DFT results

C on O's site in rutile GeO2 (space group P42/mnm) (neutral) was studied in r2SCAN, where its nearest-neighbor C–Ge distance (3 Ge atoms) equals 1.95 Å and its longitudinal force constant Φ_L(C–Ge) for the 3 Ge atoms nearest to C equals 14.5 eV/Å².